{"formula": "D022 Ni3V", "case": "+0.75% equibiaxial strain in (001)", "xc": "HSE06", "theoretical electronic band gap [eV]": 0.00}
{"formula": "trigonal Cd3Mg3Se2Te4", "sg": "P3m1", "case": "+1% equibiaxial strain in (0001)", "xc": "GW (G0W0 from r2SCAN)", "theoretical minimum direct band gap [eV]": 2.081}
{"formula": "tetragonal Bi2AlIn", "sg": "I-42d", "case": "cell parameters taken from InGaBi2", "xc": "r2SCAN", "average nearest-neighbor distance [Å]": 2.800, "mean distance between the aluminum site and the 4 closest atoms [Å]": 2.760}
{"formula": "VRu2Mg", "sg": "Fm-3m", "case": "at 10 GPa", "xc": "r2SCAN", "density of states within about 0.2 eV of the Fermi energy [states/eV per atom]": 0.783, "Fermi velocity averaged over the Fermi surface [10⁵ m/s]": 3.861}